First-principles data

- CuNi$_{2}$Ba$_{8}$ [C2/m, No. 12]: DFT (r2SCAN) V$_{zz}$ at the Ni nucleus -3.85 ×10²¹ V/m², electric field gradient asymmetry η at the nickel nucleus 0.19, magnitude of the Ni quadrupole coupling constant 15.1 MHz, highest Ni NQR frequency 7.59 MHz, V$_{zz}$ at the Cu nucleus 2.38 ×10²¹ V/m², electric field gradient asymmetry η at the copper nucleus 0.71
- SrZr4(AsO4)6 [R-3], Nb on Zr's site, site 6c at 0 0 0.36, in the growth that favours it most: r2SCAN with HSE06 band edges energy of formation for net charge +1 with the electron chemical potential at the VBM -2.91 eV, energy of formation for net charge 0 with the electron chemical potential at the VBM 1.59 eV, energy of formation for net charge -1 with the electron chemical potential at the VBM 5.09 eV, energy of formation for net charge -2 with the electron chemical potential at the VBM 10.51 eV, energy of formation for net charge -3 with the electron chemical potential at the VBM 14.70 eV
- glassy Fe$_{53}$B$_{33}$Co$_{14}$: DFT (r2SCAN) (remark: a learned potential made the glass; the density missed its lab check) modulus of elasticity 188.780 GPa, mean coordination by solid-angle shells 11.875, mean bond length by solid-angle shells 2.382 Å
- Ag$_{6}$W$_{3}$O$_{20}$Te$_{4}$ [C2/c, No. 15], Mn$_{\mathrm{Te}}$ center, site 8f at 0.08 0.36 0.04, in equilibrium with the phases into which the crystal would decompose: r2SCAN with HSE06 band edges E$_{form}$ (E$_{F}$ at midgap) 2.07 eV
- Sc$_{2}$Ni$_{2}$O$_{7}$ [Fd$\bar{3}$m, No. 227]: HSE06+SOC 900 K thermoelectric power (TEP) without doping -275 uV/K
- Ni$_{3}$Fe [R$\bar{3}$m, No. 166]: r2SCAN+SOC orbital moment of Fe for c-axis magnetisation 0.056 μ_B, iron orbital moment m$_{orb}$ for S ∥ a 0.049 μ_B
- OsLi$_{5}$O$_{6}$ [C2/m, No. 12]: r2SCAN shifted to the HSE06 gap refractive index at 589 nm 1.35
- Hf$_{3}$CoS$_{6}$ [R$\bar{3}$, No. 148]: r2SCAN+SOC MAE/V 0.25 MJ/m³, magnetic anisotropy energy (MAE) 0.30 meV per magnetic atom
- BiIn$_{8}$ [I4/mmm, No. 139]: DFT (r2SCAN) distance to the convex hull 73 meV/atom
- Bi7Ta3O18 [P1], interstitial Ta, in the growth that favours it most: r2SCAN with HSE06 band edges E$_{form}$ (E$_{F}$ at midgap) 1.68 eV
- PdNi$_{2}$Cr [P4/mmm, No. 123]: r2SCAN+SOC orbital moment of Cr for c-axis magnetisation 0.004 μ_B, chromium orbital moment m$_{orb}$ for S ∥ a 0.006 μ_B, palladium orbital moment m$_{orb}$ for S ∥ a 0.008 μ_B
- InAuAg [I4mm, No. 107], 197Au Mössbauer spectrum: DFT (r2SCAN) quadrupolar splitting for Au -1.56 mm/s, V$_{zz}$ at the Au nucleus -14.7 ×10²¹ V/m², electric field gradient asymmetry η at the gold nucleus 0.00
- Mg$_{4}$B$_{6}$O$_{12}$S [I$\bar{4}$3m, No. 217], holes: HSE06+SOC Seebeck coefficient S at T = 600 K and doping concentration 1e+18 cm⁻³ 795 uV/K, Seebeck coefficient S at T = 600 K and doping concentration 1e+19 cm⁻³ 596 uV/K, Seebeck coefficient S at T = 600 K and doping concentration 1e+20 cm⁻³ 398 uV/K, Seebeck coefficient S at T = 600 K and doping concentration 1e+21 cm⁻³ 204 uV/K
- Fe$_{4}$MnSi$_{3}$ [Amm2, No. 38]: r2SCAN+SOC MAE/V 0.046 MJ/m³, magnetic anisotropy energy (MAE) 0.0053 meV per magnetic atom
- Zr2AuGa3 [Fmmm], 197Au Mössbauer spectrum: DFT (r2SCAN) quadrupolar splitting for Au 0.88 mm/s, V$_{zz}$ at the Au nucleus 8.33 ×10²¹ V/m², electric field gradient asymmetry η at the gold nucleus 0.00
- Sn$_{2}$Co$_{2}$BaO$_{7}$ [C2/m, No. 12]: DFT (r2SCAN) Neel temperature 112 K, magnetic ordering temperature in the mean-field approximation 224 K, magnon bandwidth 49 meV, maximum spin wave speed c$_{max}$ 17 km/s
- MoF4 [Fmmm]: r2SCAN+SOC MAE/V 4.93 MJ/m³, magnetic anisotropy energy (MAE) 1.9 meV per magnetic atom
- Zn$_{3}$Pd$_{4}$Ni [P4/mmm, No. 123]: r2SCAN+SOC orbital moment of Pd for c-axis magnetisation 0.000 μ_B, palladium orbital moment m$_{orb}$ for S ∥ a 0.002 μ_B
- amorphous Ti0.9Sc0.1O1.95 on monolayer MoTe2: r2SCAN with hybrid band edges (remark: a learned potential made the glass; this method failed its lab check) conduction band offset (CBO, Ti$_{0.9}$Sc$_{0.1}$O$_{1.95}$ relative to MoTe$_{2}$) 0.101 eV
- Cu$_{2}$Hg$_{0.25}$Fe$_{0.75}$GeS$_{4}$ [I$\bar{4}$2m, No. 121], randomly mixed alloy: DFT (r2SCAN) net spin magnetic moment per atom 0.00 Bohr magnetons per atom
- Sc2S3 [Fddd]: r2SCAN+SOC intrinsic conductivity per unit relaxation time (σ/τ) at T = 600 K 1.7e-05 ×10¹⁸ per Ω m s
- NiRhCu [P21/m]: r2SCAN+SOC MAE/V 0.077 MJ/m³, magnetic anisotropy energy (MAE) 0.0087 meV per magnetic atom
- SrLaAu4 [Immm], 197Au Mössbauer spectrum: DFT (r2SCAN) quadrupolar splitting for Au 3.02 mm/s, V$_{zz}$ at the Au nucleus 28.3 ×10²¹ V/m², electric field gradient asymmetry η at the gold nucleus 0.18
- Pt$_{2}$Ni$_{2}$Mo [C2/m, No. 12]: DFT (r2SCAN) V$_{zz}$ at the Pt nucleus -7.83 ×10²¹ V/m², electric field gradient asymmetry η at the platinum nucleus 0.43
- AgMg$_{3}$La [Pnma, No. 62]: DFT (r2SCAN) V$_{zz}$ at the Ag nucleus 1.14 ×10²¹ V/m², electric field gradient asymmetry η at the silver nucleus 0.15
- Sr$_{3}$BiN(110)/ZrSe$_{3}$(001) stack: r2SCAN+rVV10 interface dipole Δ -3.02 eV
- LaV$_{2}$O$_{9}$I [Pbcm, No. 57], vanadium antisite on the La site, in equilibrium with the phases into which the crystal would decompose: r2SCAN with HSE06 band edges energy of formation for net charge +1 with the electron chemical potential at the VBM 0.85 eV, energy of formation for net charge 0 with the electron chemical potential at the VBM 3.12 eV, energy of formation for net charge -1 with the electron chemical potential at the VBM 6.24 eV
- Zn$_{4}$AuPt$_{3}$Ba$_{2}$ [P$\bar{4}$m2, No. 115]: DFT (r2SCAN) V$_{zz}$ at the Au nucleus 28.6 ×10²¹ V/m², electric field gradient asymmetry η at the gold nucleus 0.00
- Rb3Cd2CrCl9 [C2/m]: r2SCAN+SOC orbital moment of Cr with magnetisation in the [0.39 0 1] direction -0.010 μ_B
- IrCoSrO$_{6}$ [P312, No. 149]: r2SCAN+U electric field gradient asymmetry η at the cobalt nucleus 0.52
- FeRh2Zn [P4/mmm]: r2SCAN+SOC orbital moment of Fe for c-axis magnetisation 0.065 μ_B, orbital moment of Rh for c-axis magnetisation 0.043 μ_B, iron orbital moment m$_{orb}$ for S ∥ a 0.053 μ_B
- Li2TaNbO6 [R3], Tm on Li's site, site 3a at 0 0 0: r2SCAN with HSE06 band edges (remark: further charges may be stable; 4f levels left out) (2+/+) level's depth below the conduction band minimum 0.69 eV